1. K2TlAsCl6 [R3], +0.8% biaxial strain in the (11-20) plane: PBEsol strain energy 0.260 meV per atom, avg. in-plane stress (+ = tension) 0.171 GPa
2. monoclinic Rb$_2$BiSbO$_4$ [C2, #5], uniaxial strain ∥ [100]: +3%, transverse dimensions constant: r²SCAN+SOC strain energy 2.754 meV per atom, tension-positive uniaxial stress 1.337 GPa
3. MgZnO2 [Cmmm], -0.75% biaxial strain in the (001) plane: MS1 strain energy 0.159 meV per atom, avg. in-plane stress (+ = tension) -0.950 GPa
4. SC16 GaAs [Pa-3], +3% uniaxial strain along [001]: Tersoff (force field) strain energy 6.245 meV per atom, tension-positive uniaxial stress 3.265 GPa
5. chalcopyrite CuAlS2 [I-42d], +3% biaxial strain in the (110) plane: PBEsol strain energy 15.80 meV per atom, avg. in-plane stress (+ = tension) 4.596 GPa
6. tetragonal Al$_4$P$_3$As [P$\bar{4}$m2, #115], +2% biaxial strain in (001), no Poisson relaxation: PBEsol strain energy 9.346 meV per atom, avg. in-plane stress (+ = tension) 3.428 GPa
7. MgCdSeS [Pmm2], -2.25% biaxial strain in the (001) plane: PET-OMAD-S (machine-learned potential) strain energy 8.814 meV per atom, avg. in-plane stress (+ = tension) -3.191 GPa
8. rhombohedral InAl$_3$N$_3$As [R3m, #160], (0001)-plane biaxial strain: +1.5%: LDA (remark: doubtful) strain energy 3.585 meV per atom